First-principles data

Q: What does LDA give for a (110) slab of ZrNH (space group F$\bar{4}$3m) (8.8 Å thick)?
A: The electron affinity (EA) is 3.38 eV.

Task: estimate the r2SCAN+D3(BJ)-ATM+SOC result for a (001) slab of potassium gallium hydride (KGaH$_{2}$) (space group Cmcm) (13.5 Å thick).
Answer: electron affinity (EA) 2.51 eV

Task: estimate the HSE06 result for a nanosheet of CaOBr.
Answer: electron affinity (EA) 3.37 eV

Q: What does HSE06 give for a (110) slab of barium hafnium oxide (Ba$_{2}$Hf$_{3}$O$_{8}$) (space group C2/m) (17.1 Å thick)?
A: The electron affinity (EA) is 1.01 eV.

Task: estimate the LAK result for a (11$\bar{2}$0) slab of potassium thallium oxide (KTlO$_{2}$) (space group R$\bar{3}$m) (8.6 Å thick).
Answer: electron affinity (EA) 3.07 eV

Q: What does PBEsol give for a (110) slab of PbSn$_{2}$SSe$_{2}$ (space group I4/mmm) (5.9 Å thick)?
A: The electron affinity (EA) is 3.26 eV.

Task: estimate the PBEsol result for a slab model of the (010) surface of calcium indium bromide (CaInBr$_{3}$) (ca. 14 Å thick).
Answer: electron affinity (EA) 2.96 eV

Q: What does r2SCAN give for a (100) slab of copper indium aluminum selenide (Cu$_{2}$InAlSe$_{4}$) (space group I$\bar{4}$2m) (8.5 Å thick)?
A: The electron affinity (EA) is 4.29 eV.

Q: What does HSE06 give for a (100) slab of In$_{2}$BP$_{3}$ (space group I$\bar{4}$m2) (7.5 Å thick)?
A: The electron affinity (EA) is 4.37 eV.

Task: estimate the r2SCAN result for the (010) surface of Cd4HgS4Te (space group Cm) (6.3 Å film).
Answer: electron affinity (EA) 3.96 eV

Task: estimate the SCAN+rVV10 result for a nanosheet of cobalt aluminum chloride (CoAlCl$_{6}$).
Answer: electron affinity (EA) 5.43 eV

Task: estimate the PBEsol result for the (110) surface of K3CrH6 (space group Fm-3m) (11.9 Å film).
Answer: electron affinity (EA) 1.69 eV

Task: estimate the r2SCAN result for a (100) slab of lithium barium gallium phosphide (LiBaGaP$_{2}$) (space group C2/m) (10.8 Å thick).
Answer: electron affinity (EA) 2.53 eV

Task: estimate the HSE06 result for a (11$\bar{2}$0) slab of lithium strontium arsenide (Li$_{4}$SrAs$_{2}$) (space group R$\bar{3}$m) (10.9 Å thick).
Answer: electron affinity (EA) 2.65 eV

Task: estimate the PBEsol+SOC result for a (11$\bar{2}$0) slab of lithium dysprosium selenide (LiDySe$_{2}$) (space group R$\bar{3}$m) (4.0 Å thick).
Answer: electron affinity (EA) 4.92 eV

Q: What does HSE12s give for a (010) slab of strontium zinc oxide (Sr$_{2}$Zn$_{3}$O$_{5}$) (space group Immm) (6.3 Å thick)?
A: The electron affinity (EA) is 2.54 eV.